At the ωB97M-V/SMD//B3LYP-D4 level, the scission by aqueous OH⁻ of the Zr–N bond in a Zr(OH)3-NHZr(OH)3 cluster modeling the oxidized surface of zirconium nitride (explicit solvation by 3 extra waters, 1 molar etchant, hydrolytic mechanism) (remark: this method missed its lab check; no saddle was found, so a constrained structure stands in for it; includes the metal's uptake of water; the metal may hold too few waters; forms with a further bridge, which can be much lower, were left out) shows a Gibbs energy of activation Δ‡G from separated reactants (zirconium–nitrogen bond cleavage, T = 25 °C) of -117.9 kJ mol⁻¹. At the ωB97M-V/SMD//B3LYP-D4 level, the aqueous oxidation of the Ge-Sn bond of GeH3-SnH3 (a cluster model of GeSn) by peracetic acid (3 further explicit waters, etchant at 1 mol/L, one-step oxidation) (remark: this method missed its lab check; probably too high, as this functional overestimates saddles with a long O-O bond) shows a Gibbs free energy of the transition state (Ge–O and Sn–O formation, Ge–Sn and O–O cleavage) relative to the separated reactants at 25 °C of 139.0 kJ mol⁻¹. According to ωB97M-V/SMD//B3LYP-D4, the aqueous oxidation of the Si-H bond of Si(SiH3)3-H (a cluster model of silicon) by peracetic acid with HF (one-step oxidation mechanism, with 3 additional explicit waters, etchant as a preformed complex at 1 M) (remark: this method missed its lab check; probably too high, as this functional overestimates saddles with a long O-O bond) has a Gibbs free energy of activation relative to the separated reactants at 25 °C (Si–O and H–O forming, Si–H and O–O breaking, 4 H transferred) of 140.5 kJ mol⁻¹. At the ωB97M-V/C-PCM//B3LYP-D4 level, the aqueous-phase hydrolysis of the Y-O linkage by water in the Y(OH)2(H2O)-OY(OH)2(H2O) cluster representing Y2O3 (hydrolyzed in pure water, 3 more waters included explicitly) (remark: this method missed its lab check; in ωB97M-V/SMD it lies below a neighboring minimum, so is no barrier from that side; includes the metal's uptake of water; the metal may hold too few waters; forms with a further bridge, which can be much lower, were left out) shows a Gibbs energy of activation Δ‡G from separated reactants (yttrium–oxygen bond cleavage, T = 25 °C) of -30.9 kJ mol⁻¹. According to ωB97M-V/SMD//B3LYP-D4, the aqueous oxidation of the Ge-H bond of GeH(GeH3)2-H (a cluster model of germanium) by H2O2 with F⁻ (one-step oxidation mechanism, with 3 additional explicit waters, etchant as a preformed complex at 1 M) (remark: this method missed its lab check; probably too high, as this functional overestimates saddles with a long O-O bond) has a Gibbs energy of the transition state relative to the separated reactants (Ge-O forms, H-O forms, Ge-H breaks, O-O breaks and H transfer, 25 °C) of 161.1 kJ/mol. According to r2SCAN-D4/SMD//B3LYP-D4, aqueous-phase Si–Cl bond breaking induced by the HF2⁻ ion in Si(SiH3)3–Cl (model cluster for halogen-etched silicon) (1 M etchant, +3 explicit H2O, direct reaction, no adduct formed) (remark: this method missed its lab check; no saddle was found, so a constrained structure stands in for it) has a Gibbs energy of activation Δ‡G at 25 °C referenced to the separated reactants (Si–F bond making, Si–Cl bond breaking) of 61.3 kJ mol⁻¹. At the ωB97M-V/SMD//B3LYP-D4 level, the aqueous oxidation of the Ge-H bond of GeH(GeH3)2-H (a cluster model of germanium) by H2O2 (2 further explicit waters, etchant at 1 mol/L, one-step oxidation) (remark: this method missed its lab check; probably too high, as this functional overestimates saddles with a long O-O bond) shows a Gibbs free energy of activation relative to the separated reactants at 25 °C (Ge–O and H–O forming, Ge–H and O–O breaking, 3 H transferred) of 159.4 kJ mol⁻¹. At the DLPNO-CCSD(T)/CBS//B3LYP-D4 plus ωB97M-V/SMD solvation level, aqueous-phase Si–Cl bond breaking induced by the OH⁻ ion in SiH2(SiH3)–Cl (model cluster for halogen-etched silicon) (1 M etchant, +3 explicit H2O, direct reaction, no adduct formed) (remark: this method missed its lab check; no saddle was found, so a constrained structure stands in for it; in ωB97M-V/SMD it lies below a neighboring minimum, so is no barrier from that side) shows a Gibbs energy of activation Δ‡G at 25 °C referenced to the separated reactants (Si–O bond making, Si–Cl bond breaking, hydrogen transfer) of 31.2 kJ mol⁻¹. According to ωB97M-V/C-PCM//B3LYP-D4, the aqueous oxidation of the Si-H bond of Si(GeH3)(SiH3)2-H (a cluster model of SiGe) by peracetic acid (3 further explicit waters, etchant at 1 mol/L, one-step oxidation) (remark: this method missed its lab check; probably too high, as this functional overestimates saddles with a long O-O bond) has a Gibbs free energy of activation relative to the separated reactants at 25 °C (Si–O and H–O forming, Si–H and O–O breaking, 2 H transferred) of 157.0 kJ mol⁻¹. According to ωB97M-V/C-PCM//B3LYP-D4, the aqueous cleavage of the Ge-H bond of GeH(GeH3)2-H (a cluster model of germanium) by water (helped by H3PO4) (1 M etchant, +3 explicit H2O, direct reaction, no adduct formed) (remark: this method missed its lab check) has a free energy barrier measured from the isolated reactants at 25 °C for forming Ge–O and breaking Ge–H with 3 H transfers of 174.5 kJ mol⁻¹ and a relative Gibbs energy of the post-reaction complex (25 °C, separated reactants as zero) of 38.4 kJ mol⁻¹. At the ωB97M-V/SMD//B3LYP-D4 level, the oxidation of the Ge–H bond in GeH3-H by HO2⁻ in water (one-step oxidation, [etchant] = 1 M, 3 extra explicit H2O) (remark: this method missed its lab check; probably too high, as this functional overestimates saddles with a long O-O bond) shows a Gibbs energy of the transition state relative to the separated reactants (Ge-O forms, H-O forms, Ge-H breaks, O-O breaks and H transfer, 25 °C) of 139.6 kJ/mol. According to ωB97M-V/SMD//B3LYP-D4, the aqueous oxidation of the Ge-H bond of GeH(GeH3)2-H (a cluster model of germanium) by H2SO5 (3 further explicit waters, etchant at 1 mol/L, its parts already together, one-step oxidation) (remark: this method missed its lab check; probably too high, as this functional overestimates saddles with a long O-O bond) has a Gibbs free energy of the transition state (Ge–O and H–O formation, Ge–H and O–O cleavage) relative to the separated reactants at 25 °C of 123.0 kJ mol⁻¹. According to LC-ωPBE-D3(BJ)/SMD//B3LYP-D4, the aqueous cleavage of the Zr-N bond of Zr(OH)3-NHZr(OH)3 (a cluster model of the oxidised surface of a nitride of Zr) by water (3 further explicit waters, in pure water, hydrolysis) (remark: this method missed its lab check; no saddle was found, so a constrained structure stands in for it; includes the metal's uptake of water; the metal may hold too few waters; forms with a further bridge, which can be much lower, were left out) has a Gibbs energy of activation Δ‡G from separated reactants (zirconium–nitrogen bond cleavage, T = 25 °C) of -90.0 kJ mol⁻¹. According to LC-ωPBE-D3(BJ)/SMD//B3LYP-D4, the aqueous oxidation of the Si-Ge bond of Si(GeH3)(OH)2-GeH3 (a cluster model of SiGe) by H2SO5 (3 further explicit waters, etchant at 1 mol/L, its parts already together, one-step oxidation) (remark: this method missed its lab check; a structure keeps a stray imaginary mode) has a Gibbs energy of the transition state relative to the separated reactants (Si-O forms, Ge-O forms, Si-Ge breaks, O-O breaks and 2 H transfers, 25 °C) of 110.1 kJ/mol. According to ωB97M-V/SMD//B3LYP-D4, HO2⁻-mediated Ge–H bond oxidation of the SiGe model cluster GeH2(SiH3)–H in aqueous solution (one-step oxidation, [etchant] = 1 M, 3 extra explicit H2O) (remark: this method missed its lab check; probably too high, as this functional overestimates saddles with a long O-O bond) has a Gibbs free energy of the transition state (Ge–O and H–O formation, Ge–H and O–O cleavage) relative to the separated reactants at 25 °C of 137.7 kJ mol⁻¹.